{"compound": "Br₂ on unpassivated C54-TiSi₂(001)", "system": "coverage 0.64 per nm², reacted: split into 2 × Br (on Ti), 1 Br-Br bond opened", "method": "rev-vdW-DF2", "remark": "not checked against measurements; the thin slab distorts; the surface is metastable, as it has a lower form", "reactive adsorption energy relative to the gas-phase molecule (negative = exothermic) [eV]": -5.06}
{"compound": "BCl₃/AlN(101̄0) adsorption system with a bare substrate", "system": "coverage 1.08 per nm², reacted: split into BCl2 (on Al and N) and Cl (on Al), 1 B-Cl bond opened", "method": "rev-vdW-DF2//r2SCAN+rVV10", "remark": "not checked against measurements; other products may be lower", "reactive adsorption energy relative to the gas-phase molecule (negative = exothermic) [eV]": -3.63}
{"compound": "W(110) with adsorbed GaCl₃ and no other surface species or termination layer", "system": "coverage 0.88 per nm², reacted: split into GaCl (on W) and 2 × Cl (on W), 2 Ga-Cl bonds opened", "method": "rev-vdW-DF2", "remark": "the same calculation in r2SCAN+rVV10 missed its lab check; counts from the monomer, though the vapour can be largely dimers; other products may be lower", "reactive adsorption energy relative to the gas-phase molecule (negative = exothermic) [eV]": -4.52}
{"compound": "Si(100)-(2×1) with one H on each dimer atom and adsorbed COS", "system": "coverage 0.85 per nm², reacted: its S on 1 Si, its C on 1 Si, inserted into a surface bond, and in the surface 1 Si-Si bond opened", "method": "ωB97M-V//r2SCAN+rVV10", "remark": "not checked against measurements; other products may be lower", "reactive adsorption energy relative to the gas-phase molecule (negative = exothermic) [eV]": -0.34}
{"compound": "HBr adsorbate on hydroxylated monoclinic HfO₂(1̄11) with surface densities of 2.3 nm⁻² terminal OH, 2.3 nm⁻² bridging OH and 2.3 nm⁻² H₂O", "system": "coverage 0.76 per nm², reacted: split into Br (on Hf) and H (on O), 1 Br-H bond opened", "method": "RPBE-D3//r2SCAN+rVV10", "remark": "not checked against measurements; other products may be lower", "reactive adsorption energy relative to the gas-phase molecule (negative = exothermic) [eV]": -1.44}
{"compound": "acetone adsorbed on Co(0001), with a full layer of H in fcc hollows", "system": "coverage 1.19 per nm², reacted: C3H7O (with H from the surface, on Co)", "method": "vdW-DF2", "remark": "not checked against measurements; other products may be lower", "reactive adsorption energy relative to the gas-phase molecule (negative = exothermic) [eV]": -0.58}
{"compound": "SnCl4 adsorbed on bare Ru(0001)", "system": "coverage 0.99 per nm², reacted: split into Sn (on Ru) and 4 × Cl (on Ru), 4 Sn-Cl bonds opened", "method": "rev-vdW-DF2", "remark": "the same calculation in r2SCAN+rVV10 missed its lab check", "reactive adsorption energy relative to the gas-phase molecule (negative = exothermic) [eV]": -6.60}
{"compound": "atomic N adsorbed on fluorinated rutile SnO2(110), with 4.7 terminal F and 4.7 bridging F per nm²", "system": "coverage 0.78 per nm², reacted: NF (with F from the surface, on Sn)", "method": "RPBE-D3//r2SCAN+rVV10", "remark": "not checked against measurements; depends on the slab's thickness; other products may be lower", "reactive adsorption energy relative to the gas-phase molecule (negative = exothermic) [eV]": -0.91}
{"compound": "SiCl4 adsorbed on hydroxylated wurtzite ZnO(0001), with 5.6 bridging OH per nm²", "system": "coverage 0.92 per nm², reacted: split into SiCl3 (on O) and Cl (on Zn), 1 Si-Cl bond opened", "method": "rev-vdW-DF2//r2SCAN+rVV10", "remark": "not checked against measurements; the slab has an unscreened polarization field; other products may be lower", "reactive adsorption energy relative to the gas-phase molecule (negative = exothermic) [eV]": -3.18}
{"compound": "Hf(MeCp)2Me(OMe) adsorbed on bare α-MoO3(010)", "system": "coverage 0.77 per nm², reacted: split into HfC13H17O (on O) and CH3 (on O), 1 Hf-C bond opened", "method": "HSE06-D3//r2SCAN+rVV10", "remark": "not checked against measurements; electrons probably enter the slab's conduction band, so it's sensitive to the cell and method; other products may be lower", "reactive adsorption energy relative to the gas-phase molecule (negative = exothermic) [eV]": -1.81}
{"compound": "HCl adsorbed at bare 4H-SiC (112̄0)", "system": "coverage 0.93 per nm², reacted: split into Cl (on Si) and H (on C), 1 Cl-H bond opened", "method": "HSE06-D3//r2SCAN+rVV10", "remark": "the same calculation in r2SCAN+rVV10 missed its lab check; other products may be lower", "reactive adsorption energy relative to the gas-phase molecule (negative = exothermic) [eV]": -3.37}
{"compound": "AlEt3 adsorbed on dried amorphous SiO2, with strained, exposed Si and 1.4 free OH per nm²", "system": "coverage 0.69 per nm², reacted: split into AlC4H10 (on O) and C2H5 (on Si), 1 Al-C bond opened", "method": "RPBE-D3//r2SCAN+rVV10", "remark": "the same calculation in r2SCAN+rVV10 missed its lab check; one small patch, and a learned potential made the glass; counts from the monomer, though the vapour can be largely dimers; the surface is metastable, as it has a lower form; other products may be lower", "reactive adsorption energy relative to the gas-phase molecule (negative = exothermic) [eV]": -3.70}
{"compound": "Ta(110) with adsorbed BCl₃ and no other surface species or termination layer", "system": "coverage 0.81 per nm², reacted: split into BCl (on Ta) and 2 × Cl (on Ta), 2 B-Cl bonds opened", "method": "r2SCAN+rVV10", "remark": "this method missed its lab check; other products may be lower", "reactive adsorption energy relative to the gas-phase molecule (negative = exothermic) [eV]": -5.56}
{"compound": "SiH₃(NiPr₂) precursor or reactant on an unpassivated cubic TaN (100) surface, distorted", "system": "coverage 0.65 per nm², reacted: split into SiC6H16N (on N and Ta) and H (on Ta), 1 Si-H bond opened", "method": "r2SCAN+rVV10", "remark": "this method missed its lab check; the thin slab distorts; the surface is metastable, as it has a lower form; other products may be lower", "reactive adsorption energy relative to the gas-phase molecule (negative = exothermic) [eV]": -2.49}
{"compound": "Si2H6 adsorbed on bare Si0.5Ge0.5(100), with buckled dimers (p(2×2))", "system": "coverage 0.82 per nm², reacted: split into SiH3 (on Si) and SiH3 (on Ge), 1 Si-Si bond opened", "method": "ωB97M-V//r2SCAN+rVV10", "remark": "the same calculation in r2SCAN+rVV10 missed its lab check; one random arrangement of the alloy; other products may be lower", "reactive adsorption energy relative to the gas-phase molecule (negative = exothermic) [eV]": -2.36}
{"compound": "MoCl₅/Cu₂O(111) adsorption system with a bare substrate", "system": "coverage 0.81 per nm², reacted: split into MoOCl3 (with O from the surface, on Cu and O) and 2 × Cl (on Cu), 2 Mo-Cl bonds opened", "method": "r2SCAN+rVV10", "remark": "not checked against measurements; the surface is metastable, as it has a lower form; other products may be lower", "reactive adsorption energy relative to the gas-phase molecule (negative = exothermic) [eV]": -5.21}
{"compound": "InMe2Cl adsorbed on bare Cu(111)", "system": "coverage 1.14 per nm², reacted: split into InCH3 (on Cu), CH3 (on Cu) and Cl (on Cu), 1 In-C and 1 In-Cl bonds opened", "method": "vdW-DF2", "remark": "the same calculation in r2SCAN+rVV10 missed its lab check; counts from the monomer, though the vapour can be largely dimers", "reactive adsorption energy relative to the gas-phase molecule (negative = exothermic) [eV]": -0.72}
{"compound": "atomic O adsorbed on hydroxylated MgO(111), with 13.1 bridging OH per nm²", "system": "coverage 1.09 per nm², reacted: O2H (with OH from the surface, on Mg)", "method": "RPBE-D3//r2SCAN+rVV10", "remark": "not checked against measurements; other products may be lower", "reactive adsorption energy relative to the gas-phase molecule (negative = exothermic) [eV]": -2.00}
{"compound": "SiH2I2 adsorbed on bare β-Ga2O3(010)", "system": "coverage 0.73 per nm², reacted: split into SiH2 (on O) and 2 × I (on Ga), 2 I-Si bonds opened", "method": "HSE06-D3//r2SCAN+rVV10", "remark": "not checked against measurements; the surface is metastable, as it has a lower form; other products may be lower", "reactive adsorption energy relative to the gas-phase molecule (negative = exothermic) [eV]": -5.38}
{"compound": "HCl adsorbed on bare tetragonal SrTiO₃(001) with TiO₂ termination", "system": "coverage 0.83 per nm², reacted: split into Cl (on Ti) and H (on O), 1 Cl-H bond opened", "method": "r2SCAN+rVV10", "remark": "not checked against measurements; the real surface's reconstruction is left out; other products may be lower", "reactive adsorption energy relative to the gas-phase molecule (negative = exothermic) [eV]": -1.91}
{"compound": "SiH₄/IrO₂(110) adsorption system with a bare substrate", "system": "coverage 0.83 per nm², reacted: split into SiH2 (on Ir and O), H (on O) and H (on Ir), 2 Si-H bonds opened", "method": "r2SCAN+rVV10", "remark": "this method missed its lab check; the thin slab distorts; other products may be lower", "reactive adsorption energy relative to the gas-phase molecule (negative = exothermic) [eV]": -4.95}
{"compound": "ruthenocene on clean Rh(111)", "system": "coverage 1.01 per nm², reacted: split into RuC10H8 (on Rh) and 2 × H (on Rh), 2 C-H bonds opened", "method": "rev-vdW-DF2", "remark": "the same calculation in r2SCAN+rVV10 missed its lab check; other products may be lower", "reactive adsorption energy relative to the gas-phase molecule (negative = exothermic) [eV]": -2.14}
{"compound": "GaMe3 adsorbed on hydroxylated bixbyite In2O3(111), with 3.4 bridging OH per nm²", "system": "coverage 0.56 per nm², reacted: split into GaC2H6 (on O) and CH3 (on O), 1 Ga-C bond opened", "method": "r2SCAN+rVV10", "remark": "not checked against measurements; electrons probably enter the slab's conduction band, so it's sensitive to the cell and method; other products may be lower", "reactive adsorption energy relative to the gas-phase molecule (negative = exothermic) [eV]": -1.67}
{"compound": "adsorbed F₂ on bare amorphous InGaZnO₄", "system": "coverage 0.86 per nm², reacted: split into F (on Ga and Zn) and F (on Zn), 1 F-F bond opened", "method": "r2SCAN+rVV10", "remark": "not checked against measurements; one small patch, and a learned potential made the glass; other products may be lower", "reactive adsorption energy relative to the gas-phase molecule (negative = exothermic) [eV]": -4.46}